Simulation summary

CdMgSi$_2$As$_4$ (space group I$\bar{4}$, #82) | HSE06 hybrid DFT | computed band gap E$_g$ 1.95 eV
Pb$_4$AlCu$_3$Ca$_2$ (space group P$\bar{4}$m2, #115) | optB88-vdW | computed band gap E$_g$ 0.00 eV
YMg$_2$AsO$_6$ (space group R3, #146), R3 order with 23% unlike pairs | DD-RSH-CAM | computed band gap E$_g$ 7.29 eV
lutetium orthoaluminate (space group R3m, #160), on the lattice of BiAlO3 | DFT-LDA | computed band gap E$_g$ 3.27 eV